the gas-phase dissociative electron attachment e⁻ + CrS2 → CrS + S⁻ by PBE0-D3(BJ)//ωB97X-D3(BJ) (remark: not checked against measurements) → 0 K thermochemical threshold energy 1.14 eV
ionizing collision of an electron with a free MoH2F2 molecule producing MoHF2 + H⁺ + 2e by B2GP-PLYP-D3(BJ)//ωB97X-D3(BJ) (remark: not checked against measurements; a ground state's spin is unsure) → 0 K thermochemical threshold energy 16.09 eV
the gas-phase dissociative electron attachment e⁻ + GaFI2 → GaI2 + F⁻ by r²SCAN-D4//ωB97X-D3(BJ) (remark: not checked against measurements) → 0 K thermochemical threshold energy 1.70 eV
gas-phase ion-pair formation e⁻ + TaO(OMe)2 → TaO(OMe)⁺ + OCH3⁻ + e⁻ by PBE0-D3(BJ)//ωB97X-D3(BJ) (remark: not checked against measurements) → 0 K thermochemical threshold energy 10.72 eV